Computed values

r²SCAN predicts that hexagonal Se2TlY (P6_3/mmc) has a hole mass (harmonic mean over directions) of 0.295 m_e. GGA-PBEsol gives tetragonal As2CdMgRb2 (P-4m2) a hole mass (harmonic mean over directions) of 0.456 m_e, a shear modulus (Hill average) of 16.65 GPa, a Young's modulus (Hill average) of 41.04 GPa, an elastic constant C11 of 64.30 GPa and an elastic constant C12 of 9.51 GPa. r2SCAN+D4 gives monoclinic CaI6Mg2 (C2/m) a hole mass (harmonic mean over directions) of 0.716 m_e. r²SCAN gives Sn4ZnPbS2Te4 (Cm) a hole mass (harmonic mean over directions) of 0.466 m_e, a shear modulus (Hill average) of 10.16 GPa, a Young's modulus (Hill average) of 26.32 GPa, a Poisson's ratio (Hill average) of 0.296 and a longitudinal speed of sound in a polycrystal of 2.459 km/s. r2SCAN+rVV10 predicts that Mg3Hg4S5Se2 (R3m) has a hole mass (harmonic mean over directions) of 0.257 m_e. GGA-PBEsol gives tetragonal BeCdS4Zn2 (P-42m) a hole mass (harmonic mean over directions) of 0.408 m_e, a shear modulus (Hill average) of 32.88 GPa, a Young's modulus (Hill average) of 86.43 GPa, a highest zone-centre vibration of the computed cell of 490.9 cm⁻¹, an energy of mixing from BeCd3S4 and BeZn3S4 in the P-43m structure of 16.76 meV/atom and a Poisson's ratio (Hill average) of 0.314. GGA-PBEsol predicts that tetragonal Cl4K2Se (I4/mmm) (remark: doubtful) has a hole mass (harmonic mean over directions) of 5.091 m_e. r²SCAN predicts that KCd2InTe3Se (Cm) has a hole mass (harmonic mean over directions) of 0.359 m_e and a highest zone-centre vibration of the computed cell of 195.6 cm⁻¹. SOGGA predicts that monoclinic Br3Cl3Cs2Pb2 (Cm) has a hole mass (harmonic mean over directions) of 0.666 m_e and a highest zone-centre vibration of the computed cell of 189.1 cm⁻¹. r²SCAN predicts that rhombohedral I6LaRbTl2 (R3) has a hole mass (harmonic mean over directions) of 0.978 m_e. AM05 gives tetragonal ILa3O4 (P4/mmm) (remark: doubtful) a hole mass (harmonic mean over directions) of 2.111 m_e. mBEEF gives Pb2BO3Br (P321) a hole mass (harmonic mean over directions) of 1.159 m_e. LDA gives K2YO6I (Fm-3m) (remark: doubtful) a hole mass (harmonic mean over directions) of 1.673 m_e. LAK predicts that orthorhombic barium metatantalate (Pbam) has a hole mass (harmonic mean over directions) of 1.852 m_e. GGA-PBEsol predicts that tetragonal aluminum orthoniobate (I-4m2) has a hole mass (harmonic mean over directions) of 2.493 m_e, a shear modulus (Hill average) of 66.44 GPa, a Young's modulus (Hill average) of 178.0 GPa, an elastic constant C11 of 362.9 GPa and an elastic constant C12 of 121.3 GPa. r²SCAN gives trigonal AgCl3Mg (P-31m) (remark: doubtful) a hole mass (harmonic mean over directions) of 1.844 m_e.